First-principles data

crystal, case, method, remark, shortest bond length Cu-H [Å], longest bond length Cu-H [Å], bond length Cu-O [Å], bond length Cu-C (to the adsorbate) [Å]
pristine Cu2O(111), "surface Cu atom (bonded to 2 H and O, and to C of the adsorbate; 0.6 Å below the adsorbate-free surface's top heavy atom) beside reacted ZnEt2 (split into C2H5Zn (on Cu and O) and C2H5O (with O from the slab, with no bond to the surface)), coverage 0.81 per nm²", r2SCAN+rVV10, "another termination may be more stable; the surface is metastable, as it has a lower form; includes a rearrangement of the slab; other products may be lower", 1.84, 1.91, 1.87, 2.24